With PBEsol, we obtain for cubic Be₄TeSe₃ in P4̄3m a density ρ of 4.587 g/cc, an average distance from each atom to its closest neighbor of 2.261 Å, a unit-cell parameter a of 5.254 Å, an average distance from Te to its 4 nearest neighbors of 2.368 Å and an average distance from Se to its 4 nearest neighbors of 2.246 Å. With r²SCAN, we obtain for triclinic Zn₃CdHg₂S₆ in P1 a density ρ of 5.553 g/cc, an average distance from each atom to its closest neighbor of 2.388 Å, a unit-cell parameter a of 6.529 Å, a unit-cell edge length b of 6.904 Å, a lattice constant c of 6.909 Å and an average distance from Hg to its 4 nearest neighbors of 2.571 Å. With PBE, we obtain for rhombohedral Fe₂Co₃PtNi₂ in R3m a density ρ of 10.45 g/cc, an average distance from each atom to its closest neighbor of 2.499 Å, a unit-cell parameter a of 2.579 Å, a lattice constant c of 49.77 Å, an average distance from Co to its 12 nearest neighbors of 2.551 Å and an average distance from Pt to its 12 nearest neighbors of 2.640 Å. In the lab, SiC (F-43m) shows a density of 3.217 g/cm³ (β, zincblende, x-ray). Calculations on 3C-SiC in F-43m with PBE yield a density ρ of 3.156 g/cc, an average distance from each atom to its closest neighbor of 1.899 Å, an average distance from C to its 4 nearest neighbors of 1.899 Å and an average distance from Si to its 4 nearest neighbors of 1.899 Å. With PBEsol, we obtain for Al4AsP3O16 in I-4 a density ρ of 2.311 g/cc, an average distance from each atom to its closest neighbor of 1.602 Å, a unit-cell parameter a of 7.153 Å, a lattice constant c of 14.94 Å, an average distance from As to its 4 nearest neighbors of 1.692 Å and an average distance from P to its 4 nearest neighbors of 1.534 Å. Calculations on Zn4TeSe3 in P-43m with PBE yield a density ρ of 5.189 g/cc, an average distance from each atom to its closest neighbor of 2.520 Å, a unit-cell parameter a of 5.851 Å, an average distance from Te to its 4 nearest neighbors of 2.621 Å and an average distance from Se to its 4 nearest neighbors of 2.506 Å. Calculations on tetragonal B₈As₄Bi₃Sb in I4̄m2 with PBE yield a density ρ of 6.982 g/cc, an average distance from each atom to its closest neighbor of 2.179 Å, a unit-cell parameter a of 7.230 Å, a lattice constant c of 10.33 Å, an average distance from Sb to its 4 nearest neighbors of 2.266 Å and an average distance from Bi to its 4 nearest neighbors of 2.320 Å. Calculations on CdZn2O3 in Cmc21 with PBE yield a density ρ of 5.877 g/cc, an average distance from each atom to its closest neighbor of 2.030 Å, a unit-cell parameter a of 3.373 Å, a unit-cell edge length b of 17.80 Å, a lattice constant c of 5.483 Å and an average distance from Cd to its 4 nearest neighbors of 2.221 Å.